Q: What does r2SCAN+rVV10 give for BrClMn (Pmmn)?
A: The maximum local magnetic moment is 4.23 Bohr magnetons, the net magnetization is 0.00 T and the energy advantage of parallel spin alignment over the best alternative arrangement is -75 meV per magnetic atom.

Task: estimate the r²SCAN result for LaCu2P2 (P4/nmm).
Answer: magnetic moment 0.0 μB per atom

Task: estimate the r2SCAN+rVV10 result for La2C2O (P4/nmm).
Answer: E_f -1.4 eV/atom

Q: What does our DFT code (PBE-D4) give for copper bound at the aluminum site in silica of chabazite topology with 1 Ge?
A: The −ΔE_ads(CO) is 157 kJ/mol, the −ΔE_ads(N2) is 77.4 kJ/mol, the −ΔE_ads(CO2) is 40.5 kJ/mol and the pore limiting diameter is 3.4 Å.

Q: What does GGA-PBEsol give for Ag9Au2Sb (C2/m)?
A: The cell volume per atom is 17 Å^3/atom.

Q: What does HSE06 give for GaLiN4Si2 (Pm)?
A: The computed band-gap energy is 3.7 eV.

Task: estimate the VASP (PBEsol with hybrid band edges) result for 10^16.3 cm⁻³ Ag-doped SnSe from growth at 300 °C and anion share 1 (remark: in holes, at the solubility limit).
Answer: log₁₀ of the upper limit on doping in cm⁻³ 18.20

Task: estimate the r²SCAN result for AcRuSn2 (Cmcm).
Answer: magnetic moment 0.0 μB per atom

Task: estimate the VASP (r2SCAN) result for Si with 1×10¹³ cm⁻³ Al at +0.5% strain (remark: the next with an even envelope).
Answer: splitting ΔE to the next level 29.8 meV

Q: What does r²SCAN give for Bi2CaCeO6 (Cm)?
A: The magnetic moment is 0.0 μB per atom.

Q: What does GGA-PBEsol give for the point defect H_i in B4Os3Re (P-6m2)?
A: The interstitial hydrogen binding energy is -1.05 eV, the relaxation volume of one H interstitial is 2.5 Å^3 and the change in the cell's net magnetic moment due to a single hydrogen interstitial is 0.00 Bohr magnetons.

Task: estimate the r²SCAN result for Zn2Sb2O7 (Fd-3m).
Answer: magnetic moment 0.0 μB per atom